First-principles data

Calculations on the gas-phase reaction Ru(EtCp)(dmpd) + H2 → Ru(dmpd)H + EtCpH (dmpd: 2,4-dimethylpentadienyl) with transition-state theory on ωB97M-V//PBE0-D3(BJ) (remark: not checked against measurements; the saddle lies below the separated products; oxidative addition wasn't searched) yield a log10(k_obs/s⁻¹) under pseudo-first-order conditions, 100 Pa co-reactant, 200 °C of -21.9, a log10(k_obs/s⁻¹) under pseudo-first-order conditions, 100 Pa co-reactant, 300 °C of -16.2 and a log10(k_obs/s⁻¹) under pseudo-first-order conditions, 100 Pa co-reactant, 400 °C of -12.2.
With transition-state theory on PBE0-D3(BJ), we obtain for the gas-phase reaction W(NEtMe)6 + NH3 → W(NH2)(NEtMe)5 + HNEtMe (remark: not checked against measurements; the barrier from the reactants' complex may be much higher) a log10(k_obs/s⁻¹) under pseudo-first-order conditions, 100 Pa co-reactant, 200 °C of -27.7, a log10(k_obs/s⁻¹) under pseudo-first-order conditions, 100 Pa co-reactant, 300 °C of -22.7 and a log10(k_obs/s⁻¹) under pseudo-first-order conditions, 100 Pa co-reactant, 400 °C of -19.1.
Calculations on the gas-phase reaction ZnBr2 + HF → ZnFBr + HBr with transition-state theory on CCSD(T)//PBE0-D3(BJ) (remark: not checked against measurements; the saddle lies below the separated products; the barrier from the reactants' complex may be much higher) yield a log10(k_obs/s⁻¹) under pseudo-first-order conditions, 100 Pa co-reactant, 200 °C of -1.4, a log10(k_obs/s⁻¹) under pseudo-first-order conditions, 100 Pa co-reactant, 300 °C of -0.4 and a log10(k_obs/s⁻¹) under pseudo-first-order conditions, 100 Pa co-reactant, 400 °C of 0.3.
With transition-state theory on r2SCAN-D4//PBE0-D3(BJ), we obtain for the gas-phase reaction Rh(iPr-amd)3 + NH3 → Rh(NH2)(iPr-amd)2 + HiPr-amd (iPr-amd: N,N'-diisopropylacetamidinato) (remark: not checked against measurements; the saddle lies below the separated products; the barrier from the reactants' complex may be much higher) a log10(k_obs/s⁻¹) under pseudo-first-order conditions, 100 Pa co-reactant, 200 °C of -1.7, a log10(k_obs/s⁻¹) under pseudo-first-order conditions, 100 Pa co-reactant, 300 °C of 0.6 and a log10(k_obs/s⁻¹) under pseudo-first-order conditions, 100 Pa co-reactant, 400 °C of 1.5.
With transition-state theory on ωB97M(2)//PBE0-D3(BJ), we obtain for the gas-phase reaction Ti(NMe2)4 + NH3 → Ti(NH2)(NMe2)3 + HNMe2 (remark: not checked against measurements; the barrier from the reactants' complex may be much higher) a log10(k_obs/s⁻¹) under pseudo-first-order conditions, 100 Pa co-reactant, 200 °C of -3.7, a log10(k_obs/s⁻¹) under pseudo-first-order conditions, 100 Pa co-reactant, 300 °C of -2.6 and a log10(k_obs/s⁻¹) under pseudo-first-order conditions, 100 Pa co-reactant, 400 °C of -1.8.
Calculations on the gas-phase reaction SiMe3(NEt2) + NH3 → SiMe2(NH2)(NEt2) + CH4 with transition-state theory on ωB97M(2)//PBE0-D3(BJ) (remark: not checked against measurements; the barrier from the reactants' complex may be much higher) yield a log10(k_obs/s⁻¹) under pseudo-first-order conditions, 100 Pa co-reactant, 200 °C of -22.6, a log10(k_obs/s⁻¹) under pseudo-first-order conditions, 100 Pa co-reactant, 300 °C of -18.3 and a log10(k_obs/s⁻¹) under pseudo-first-order conditions, 100 Pa co-reactant, 400 °C of -15.3.
With transition-state theory on ωB97M(2)//PBE0-D3(BJ), we obtain for the gas-phase reaction AsH2(tBu) + H2O → AsH(tBu)(OH) + H2 (remark: not checked against measurements; the barrier from the reactants' complex may be much higher) a log10(k_obs/s⁻¹) under pseudo-first-order conditions, 100 Pa co-reactant, 200 °C of -23.7, a log10(k_obs/s⁻¹) under pseudo-first-order conditions, 100 Pa co-reactant, 300 °C of -19.2 and a log10(k_obs/s⁻¹) under pseudo-first-order conditions, 100 Pa co-reactant, 400 °C of -16.0.
Calculations on the gas-phase reaction AsMe3 + HF → AsMe2F + CH4 with transition-state theory on ωB97M(2)//PBE0-D3(BJ) (remark: not checked against measurements; the barrier from the reactants' complex may be much higher) yield a log10(k_obs/s⁻¹) under pseudo-first-order conditions, 100 Pa co-reactant, 200 °C of -19.3, a log10(k_obs/s⁻¹) under pseudo-first-order conditions, 100 Pa co-reactant, 300 °C of -15.4 and a log10(k_obs/s⁻¹) under pseudo-first-order conditions, 100 Pa co-reactant, 400 °C of -12.6.
With transition-state theory on r2SCAN-D4//PBE0-D3(BJ), we obtain for the gas-phase reaction AsH3 + HF → AsH2F + H2 (remark: not checked against measurements; the barrier from the reactants' complex may be much higher) a log10(k_obs/s⁻¹) under pseudo-first-order conditions, 100 Pa co-reactant, 200 °C of -18.8, a log10(k_obs/s⁻¹) under pseudo-first-order conditions, 100 Pa co-reactant, 300 °C of -14.8 and a log10(k_obs/s⁻¹) under pseudo-first-order conditions, 100 Pa co-reactant, 400 °C of -11.9.
Calculations on the gas-phase reaction SiH3(NEt2) + NH3 → SiH2(NH2)(NEt2) + H2 with transition-state theory on r2SCAN-D4//PBE0-D3(BJ) (remark: not checked against measurements; the barrier from the reactants' complex may be much higher) yield a log10(k_obs/s⁻¹) under pseudo-first-order conditions, 100 Pa co-reactant, 200 °C of -12.6, a log10(k_obs/s⁻¹) under pseudo-first-order conditions, 100 Pa co-reactant, 300 °C of -10.1 and a log10(k_obs/s⁻¹) under pseudo-first-order conditions, 100 Pa co-reactant, 400 °C of -8.3.
Calculations on the gas-phase reaction Ni(Me-amd)2 + H2O → Ni(OH)(Me-amd) + HMe-amd (Me-amd: N,N'-dimethylacetamidinato) with transition-state theory on r2SCAN-D4//PBE0-D3(BJ) (remark: not checked against measurements; the saddle lies below the separated products; the products need a change of spin; the barrier from the reactants' complex may be much higher) yield a log10(k_obs/s⁻¹) under pseudo-first-order conditions, 100 Pa co-reactant, 200 °C of -0.2, a log10(k_obs/s⁻¹) under pseudo-first-order conditions, 100 Pa co-reactant, 300 °C of 0.3 and a log10(k_obs/s⁻¹) under pseudo-first-order conditions, 100 Pa co-reactant, 400 °C of 0.8.
With transition-state theory on ωB97M-V//PBE0-D3(BJ), we obtain for the gas-phase reaction WCl6 + H2O → WCl5(OH) + HCl (remark: not checked against measurements; the barrier from the reactants' complex may be much higher) a log10(k_obs/s⁻¹) under pseudo-first-order conditions, 100 Pa co-reactant, 200 °C of -5.8, a log10(k_obs/s⁻¹) under pseudo-first-order conditions, 100 Pa co-reactant, 300 °C of -4.2 and a log10(k_obs/s⁻¹) under pseudo-first-order conditions, 100 Pa co-reactant, 400 °C of -3.0.
Calculations on the gas-phase reaction PdCp(allyl) + H2 → Pd(allyl)H + CpH with transition-state theory on CCSD(T)//PBE0-D3(BJ) (remark: not checked against measurements; the saddle lies below the separated products; oxidative addition wasn't searched) yield a log10(k_obs/s⁻¹) under pseudo-first-order conditions, 100 Pa co-reactant, 200 °C of -8.5, a log10(k_obs/s⁻¹) under pseudo-first-order conditions, 100 Pa co-reactant, 300 °C of -6.3 and a log10(k_obs/s⁻¹) under pseudo-first-order conditions, 100 Pa co-reactant, 400 °C of -4.8.
With transition-state theory on CCSD(T)//PBE0-D3(BJ), we obtain for the gas-phase reaction Hf(OMe)4 + HF → HfF(OMe)3 + MeOH (remark: not checked against measurements; the reactants first form a complex; the barrier from the reactants' complex may be much higher) a log10(k_obs/s⁻¹) under pseudo-first-order conditions, 100 Pa co-reactant, 300 °C of 6.7 and a log10(k_obs/s⁻¹) under pseudo-first-order conditions, 100 Pa co-reactant, 400 °C of 6.2.
With transition-state theory on ωB97M-V//PBE0-D3(BJ), we obtain for the gas-phase reaction Ga(OtBu)3 + NH3 → Ga(NH2)(OtBu)2 + tBuOH (remark: not checked against measurements; the saddle lies below the separated products; the reactants first form a complex; the barrier from the reactants' complex may be much higher) a log10(k_obs/s⁻¹) under pseudo-first-order conditions, 100 Pa co-reactant, 200 °C of 4.6, a log10(k_obs/s⁻¹) under pseudo-first-order conditions, 100 Pa co-reactant, 300 °C of 4.2 and a log10(k_obs/s⁻¹) under pseudo-first-order conditions, 100 Pa co-reactant, 400 °C of 4.0.
With transition-state theory on ωB97M-V//PBE0-D3(BJ), we obtain for the gas-phase reaction MoO2(tBu-amd)2 + H2 → MoO2H(tBu-amd) + HtBu-amd (tBu-amd: N,N'-di-tert-butylacetamidinato) (remark: not checked against measurements) a log10(k_obs/s⁻¹) under pseudo-first-order conditions, 100 Pa co-reactant, 200 °C of -14.0, a log10(k_obs/s⁻¹) under pseudo-first-order conditions, 100 Pa co-reactant, 300 °C of -10.9 and a log10(k_obs/s⁻¹) under pseudo-first-order conditions, 100 Pa co-reactant, 400 °C of -8.8.